## C3 Si4 Sn3 in Cm, C_Si⁰ (next to 4 Si), 30-atom host supercell
N12 results
near-Fermi-level density of states (DOS, window half-width ≈ 0.4 eV): 0.230 states/eV per atom